Simulation summary

Formula  Case  Functional  Magnetic moment within the SiHCl's atomic spheres (at 12.81 fs) [μB]  Magnetic moment within the SiHCl's atomic spheres (at 25.02 fs) [μB]  Magnetic moment within the SiHCl's atomic spheres (at 40.3 fs) [μB]  Magnetic moment within the SiHCl's atomic spheres (at 60.1 fs) [μB]  Magnetic moment within the SiHCl's atomic spheres (at 97.5 fs) [μB]  Magnetic moment within the SiHCl's atomic spheres (at 143.7 fs) [μB]
Si(100)-(2×1), with one H on each dimer atom, then modified (added HCl: 2.5 per nm²)  recoil ejection of SiHCl from the surface, kick along the outward normal to the group SiHCl as a whole, which has 2 Si-Si bonds to the surface and whose Si lies 3.12 Å below the highest atom, 1.18 nm² cell at 0 K, one trajectory after a recoil of 7.115 eV  r2SCAN molecular dynamics  0.00  0.00  0.00  0.00  0.01  0.00